Calculated properties

Q: What does DFT-r2SCAN give for the (H_i + Al_Si) complex in 3C-SiC in F-43m, no. 216 (3C polytype, charge 0, Cs symmetry, atom: the defect's H, with 1 C and 1 Al as neighbours)?
A: The C–H–Al bond angle is 110 deg.